First-principles data

PBE gives La2BiAlO6 (R-3) a mean electronic relative permittivity of 5.309 and a long-wavelength refractive index (mean over directions) of 2.304.
Experiment gives Lu2O3 (C, Ia-3) a refractive index of 1.927 (at 589 nm). Experiment gives Lu2O3 (Ia-3) an electronic permittivity of 4. PBEsol gives A-type Lu2O3 (P-3m1) a mean electronic relative permittivity of 4.632, a long-wavelength refractive index (mean over directions) of 2.152 and a birefringence (extraordinary less ordinary index) of -0.036.
PBEsol predicts that antifluorite Li2S has a mean electronic relative permittivity of 3.947, a long-wavelength refractive index (mean over directions) of 1.987 and a birefringence (extraordinary less ordinary index) of 0.000.
PBEsol gives CsRbTl2Cl6 (F-43m) a mean electronic relative permittivity of 5.399, a long-wavelength refractive index (mean over directions) of 2.324 and a birefringence (extraordinary less ordinary index) of 0.000.
PBEsol predicts that Ti2SnSiO8 (I-4m2) has a mean electronic relative permittivity of 6.315, a long-wavelength refractive index (mean over directions) of 2.513 and a birefringence (extraordinary less ordinary index) of 0.040.
PBEsol predicts that CsRb5O6 (Imm2) has a mean electronic relative permittivity of 2.868 and a long-wavelength refractive index (mean over directions) of 1.693.
When CaSe (Fm-3m) is measured, the electronic permittivity is 5.1 (rock-salt) and the refractive index is 2.292 (at 555 nm). PBEsol predicts that rock-salt CaSe (Fm-3m) has a mean electronic relative permittivity of 5.842, a long-wavelength refractive index (mean over directions) of 2.417 and a birefringence (extraordinary less ordinary index) of 0.000.
PBEsol gives In3AlP4 (Amm2) (remark: doubtful) a mean electronic relative permittivity of 10.38 and a long-wavelength refractive index (mean over directions) of 3.221.
PBEsol gives Li3P (P6/mmm) a mean electronic relative permittivity of 5.317 and a long-wavelength refractive index (mean over directions) of 2.306.
PBE predicts that LiNCO (Cm) has a mean electronic relative permittivity of 2.484 and a long-wavelength refractive index (mean over directions) of 1.576.
PBEsol predicts that NaAgRe2O8 (I-4) has a mean electronic relative permittivity of 4.163, a long-wavelength refractive index (mean over directions) of 2.040 and a birefringence (extraordinary less ordinary index) of 0.040.
PBEsol gives chalcopyrite MgSiAs2 (I-42d) (remark: doubtful) a mean electronic relative permittivity of 10.28 and a long-wavelength refractive index (mean over directions) of 3.206.